r2SCAN run on Cu₃Au₂Be₂ (C2/m, no. 12) finished: resistivity times mean free path along worst axis = 13.7 ×10⁻¹⁶ Ω m²
r2SCAN run on FeNi15Ge4 (P4/mmm) finished: formation energy = -0.21 eV/atom
r2SCAN run on Y₅Pd₄Ga (P4/mmm, no. 123) finished: elastic constant (C11) = 138 GPa, elastic constant (C12) = 66.4 GPa, elastic constant (C13) = 66.4 GPa, elastic constant (C33) = 140 GPa, elastic constant (C44) = 33.1 GPa, elastic constant (C66) = 34.4 GPa
r2SCAN run on Zr₄GaSb (P4/mcc, no. 124) finished: plasma frequency = 2.93 eV, rms Fermi velocity = 3.83 ×10⁵ m/s, resistivity times mean free path = 24.1 ×10⁻¹⁶ Ω m², lowest plasma frequency = 2.43 eV, highest plasma frequency = 3.73 eV, resistivity times mean free path along best axis = 16.6 ×10⁻¹⁶ Ω m²
r2SCAN run on Sr3Ag3Au (C2/m) finished: mean Bader basin volume (Sr) = 22.1 Å³, mean Bader basin volume (Ag) = 34.9 Å³, mean Bader basin volume (Au) = 32.0 Å³
r2SCAN run on CrN (I4₁md, no. 109) finished: electrons per atom (filled shells, Cr 3d) = 4.6, band centre from the Fermi level (filled shells, Cr 3d) = -3.32 eV, electrons per atom (filled shells, N 2p) = 4.0, band centre from the Fermi level (filled shells, N 2p) = -5.70 eV
r2SCAN run on La₄Au₉Al₁₃ (P6̄m2, no. 187) finished: bulk modulus = 108 GPa
r²SCAN+rVV10 run on Ag₂AlTeSe₄ (P1, no. 1) finished: electrons per atom (filled shells, Ag 4d) = 9.8, band centre from the Fermi level (filled shells, Ag 4d) = -3.80 eV, electrons per atom (filled shells, Al 3p) = 1.7, electrons per atom (filled shells, Te 5s) = 1.9, band centre from the Fermi level (filled shells, Te 5s) = -11.30 eV, electrons per atom (filled shells, Te 5p) = 3.6
r2SCAN run on Mg₈IrBi₂ (C2/m, no. 12) finished: interband ε2 (0.5 eV) = 28, interband ε2 (0.75 eV) = 16, interband ε2 (1 eV) = 21, interband ε2 (1.25 eV) = 31, interband ε2 (1.5 eV) = 28, interband ε2 (2 eV) = 26
r2SCAN run on ScCu5Ga7 (Imm2) finished: states at the Fermi level per eV per atom of its element (Sc 3d) = 0.63, states at the Fermi level per eV per atom of its element (Cu 3d) = 0.077, states at the Fermi level per eV per atom of its element (Ga 4s) = 0.070, states at the Fermi level per eV per atom of its element (Ga 4p) = 0.20
r²SCAN+rVV10 run on AuBS₂ (C2/c, no. 15) finished: electrons per atom (filled shells, Au 5d) = 9.6, band centre from the valence band top (filled shells, Au 5d) = -3.52 eV, electrons per atom (filled shells, B 2p) = 2.3, electrons per atom (filled shells, S 3p) = 4.3, band centre from the valence band top (filled shells, S 3p) = -4.33 eV
r²SCAN+rVV10 run on K₅BaZrAs₄ (Cc, no. 9) finished: mean Bader charge (K) = 0.75 e, mean Bader charge (Ba) = 1.31 e, mean Bader charge (Zr) = 1.62 e, mean Bader charge (As) = -1.67 e
r²SCAN+rVV10 run on Ag₂AuSiTe₄ (I4̄2m, no. 121) finished: states at the Fermi level per eV per atom of its element (Ag 4d) = 0.26, states at the Fermi level per eV per atom of its element (Au 5d) = 0.45, states at the Fermi level per eV per atom of its element (Si 3p) = 0.054, states at the Fermi level per eV per atom of its element (Te 5s) = 0.006, states at the Fermi level per eV per atom of its element (Te 5p) = 0.95
r2SCAN run on LiCaSn (P-6m2) finished: bulk modulus = 35 GPa
r²SCAN+rVV10 run on K₃LiCe₃S₈ (R3̄m, no. 166) finished: electron density of states mass = 32 m_e, effective density of conduction states at 300 K = 4.6e+21 per cm³, distance to the next conduction band = 0.00 eV, hole mass = 2.4 m_e, hole density of states mass = 4.9 m_e, effective density of valence states at 300 K = 2.7e+20 per cm³
HSE06 run on K₂CuSi₄O₁₀ (P2₁/m, no. 11) finished: calculated band gap = 4.64 eV